Compound & System & Functional & Remark & Result \\
\hline
magnesium-doped wurtzite ZnO (16.7% of cation sites) & (0001) film at 0% biaxial strain, one quasi-random Zn40Mg8O48 cell, uniform polarization reversal through the layered hexagonal structure & r2SCAN+rVV10 & not checked against measurements & energy barrier to polarisation reversal, ΔE$_{b}$ 225.6 meV per formula unit; energy of the polarization-reversed state with respect to the starting state, for a fixed dopant arrangement -0.1 meV per formula unit \\
Mg and Ti co-doped wurtzite AlN (16.7% and 16.7% of cation sites, respectively) & stress-free, one quasi-random Al32Mg8Ti8N48 cell, lowest unconstrained path found for polarization reversal in 48 formula units & r2SCAN & not checked against measurements & energy barrier to polarisation reversal, ΔE$_{b}$ 64.8 meV per formula unit \\
wurtzite AlN with Lu on 8.33% of the cation sites & (0001) film at +3% biaxial strain, one quasi-random Al44Lu4N48 cell, uniform polarization reversal through the layered hexagonal structure & HSE06 on r2SCAN+rVV10 geometries & not checked against measurements & energy barrier to polarisation reversal, ΔE$_{b}$ 200.2 meV per formula unit \\
polar orthorhombic (Pca21) Hf0.5Zr0.5O2 with In on 18.8% of the cation sites and compensating vacancies on 4.69% of the O sites & stress-free, one quasi-random Hf13Zr13In6O61 cell, lowest unconstrained path found for polarization reversal in 32 formula units & HSE06 on r2SCAN+rVV10 geometries & not checked against measurements; the polar phase is strongly distorted; a more distorted form of the stress-free polar phase is lower; its saddle is one of uniform reversal & energy barrier to polarisation reversal, ΔE$_{b}$ 32.5 meV per formula unit \\